Simulation summary

[rev-vdW-DF2] yttrium(III) phosphide (Fm3̄m): density of states within about 0.2 eV of the Fermi energy = 0.107 states/eV per atom
[DFT-PBEsol] CuSc (Cmcm), (010) surface, 14.8 Å film: density of states within about 0.2 eV of the Fermi energy = 0.901 states/eV per atom